MoSnTe4 [P2/m]
functional: rev-vdW-DF2
density of states within about 0.2 eV of the Fermi level: 0.659 states/eV per atom

WVS2Se2 [P-6m2], uniaxial strain ∥ [1-100]: -2%
functional: DFT (LDA)
density of states within about 0.2 eV of the Fermi level: 0.560 states/eV per atom
largest spin moment on one atom: 0.000 μB

ThTc2Si2 [I4/mmm], +1.6% equibiaxial strain in (001)
functional: r²SCAN+SOC
density of states within about 0.2 eV of the Fermi level: 0.713 states/eV per atom
mean in-plane stress, positive in tension: 2.816 GPa

TlInBi2 [P4/mmm]
functional: DFT (PBE)
density of states within about 0.2 eV of the Fermi level: 0.530 states/eV per atom
shear modulus (Hill average): 11.01 GPa
Young's modulus (Hill average): 30.10 GPa
elastic constant C11: 48.66 GPa
elastic constant C12: 36.33 GPa
elastic constant C13: 32.28 GPa